DFT results

Crystal & System & Method & Remark & Isotropic ¹¹⁵In hyperfine coupling [MHz] & Principal ¹¹⁵In hyperfine value (smallest in size) [MHz] & Principal ¹¹⁵In hyperfine value (middle in size) [MHz] & Principal ¹¹⁵In hyperfine value (largest in size) [MHz] \\
\hline
amorphous In-Ga-Zn oxide (In:Ga:Zn = 2:1:3) & In atom (neighbours O at 2.12, 2.13, 2.13, 2.16 and 2.18 Å; nearest metal Zn at 3.13 Å; 4.85 Å from the defect) at an O vacancy (charge +1; the missing O was bonded to 3 In and 1 Zn; nearest metals Zn at 1.9 Å, In at 2.1 Å, In at 2.6 Å, In at 2.6 Å and In at 3.2 Å) & HSE06 on r2SCAN geometries & not checked against measurements; a learned potential made the glass; it may ionize in a larger cell; this method's Ga and In couplings were 30 to 70% too small in two measured radicals; the isotropic part lacks core polarization; this form is never the stable one in HSE06 & 68.3 & 65.7 & 66.0 & 73.4 \\
a-In–Ga–Zn–O with cation ratio In:Ga:Zn = 2:1:2 & In atom (neighbours O at 2.05, 2.07, 2.11 and 2.12 Å; nearest metal Zn at 2.95 Å; 2.16 Å from the defect) at an O vacancy (charge +1; the missing O was bonded to 3 In; nearest metals In at 2.1 Å, In at 2.2 Å, In at 2.6 Å, In at 3.3 Å and Zn at 3.5 Å) & LAK on r2SCAN geometries & not checked against measurements; a learned potential made the glass; the isotropic part lacks core polarization; this form is never the stable one in HSE06 & 351 & 333 & 335 & 385 \\